Calculated properties

| compound | system | method | remark | segregation energy from substitutional solution in bulk rhodium (negative when the solute is bound) [eV] |
|---|---|---|---|---|
| phosphorus at the Σ3 (112)[1-10] symmetric tilt grain boundary in fcc rhodium | one Rh atom replaced by solute per 0.71 nm² of GB, 0.5 Å from the boundary plane | DFT (r2SCAN) | this method missed its lab check | -0.73 |